* orthorhombic ordered RbI0.25Cl1.75 [Amm2, #38]: DFT (PBEsol) (remark: doubtful: the cell and its end members may not have kept one structure) ΔE_mix vs. I4/mmm RbCl2 and I4/mmm RbI2 38.42 meV atom⁻¹